DFT results

- barium strontium magnesium telluride (BaSrMgTe₃) [#63]: optB88-vdW (remark: doubtful: it includes the strain energy of another functional's geometry) energy of formation -1.53 eV per atom
- tantalum titanium carbide (TaTi₃C₂) [#164]: PBEsol energy of formation -0.66 eV per atom
- indium gallium aluminum antimonide (InGa₅AlSb₇) [#160]: r2SCAN energy of formation -0.23 eV per atom
- La2TeS [P63/mmc]: PET-MAD-S 1.6 (machine-learned potential) energy of formation -2.13 eV per atom
- intermetallic Pd₂LiSn [#225]: AM05 (remark: doubtful: it includes the strain energy of another functional's geometry) energy of formation -0.65 eV per atom
- palladium hafnium germanide (Pd₂HfGe₂) [#139]: HSE06 energy of formation -0.61 eV per atom
- hafnium zinc silicide (HfZn₂Si) [#123]: PET-OMat-S (machine-learned potential) energy of formation -0.31 eV per atom
- RbScC₂O₆ [#148]: HSE06 energy of formation -2.22 eV per atom
- In₄GaAsSb₄ [#160]: LDA energy of formation -0.12 eV per atom
- K₄SSe [#12]: rVV10 energy of formation -1.05 eV per atom
- intermetallic MoNiCu [#187]: HSE06 energy of formation 0.18 eV per atom
- Mg₂Zn₂Se₃Te [#8]: PBEsol energy of formation -0.80 eV per atom
- LaMnSbO₆ [#149]: MS0 energy of formation -2.48 eV per atom
- sodium lithium rhodium chloride (Na₂LiRhCl₆) [#146]: r2SCAN energy of formation -1.59 eV per atom
- cadmium zinc oxide (CdZn₃O₄) [#160]: HSE06 (remark: doubtful: it includes the strain energy of another functional's geometry) energy of formation -1.36 eV per atom
- cesium silver arsenide (Cs₂AgAs) [#63]: SevenNet-0 (machine-learned potential) energy of formation -0.40 eV per atom
- MgGeP₂O₈ [#12]: PBEsol energy of formation -2.30 eV per atom
- intermetallic Zr₂MoAu [#123]: HSE06 energy of formation -0.35 eV per atom
- InGa₂BAs₃P [#8]: optB86b-vdW (remark: doubtful: it includes the strain energy of another functional's geometry) energy of formation -0.07 eV per atom
- lanthanum lutetium oxide (La₄Lu₂O₉) [#156]: r2SCAN energy of formation -3.67 eV per atom
- beryllium mercury sulfide (BeHg₂S₃) [#44]: LDA (remark: doubtful: it includes the strain energy of another functional's geometry) energy of formation -0.51 eV per atom
- indium gallium aluminum phosphide (InGa₂AlP₄) [#121]: rVV10 energy of formation -0.43 eV per atom
- Ti₃Ta₂NbCu₃Ru₃ [#35]: PBEsol energy of formation -0.25 eV per atom
- MgSc2Cu [P4/mmm]: SCAN+rVV10 energy of formation -0.20 eV per atom
- Nb2Ru [I4/mmm]: r2SCAN energy of formation -0.23 eV per atom
- Mg4AgCu [I422]: LDA energy of formation -0.13 eV per atom
- Ag₂HgGeS₄ [#82]: HSE06 energy of formation -0.32 eV per atom
- intermetallic Nb₂Zn [#139]: WC energy of formation 0.03 eV per atom
- lead cadmium tin sulfide (Pb₄CdSnS₆) [#164]: PBEsol energy of formation -0.54 eV per atom
- Al4P2AsSb [Amm2]: PET-OMAD-S (machine-learned potential) energy of formation -0.38 eV per atom
- intermetallic Hf₄Mn [#87]: LDA (remark: doubtful: it includes the strain energy of another functional's geometry) energy of formation -0.04 eV per atom
- Tl₂CdSnTe₃Se [#8]: r²SCAN+rVV10+SOC (remark: doubtful: it includes the strain energy of another functional's geometry) energy of formation -0.29 eV per atom